Pd₂Ni₃GeSi₃ (Amm2, no. 38), (010) surface plane, 5.4 Å thick layer
functional: HSE06
remark: doubtful: it includes the strain energy of another functional's geometry
surface formation energy: 1.77 J/m²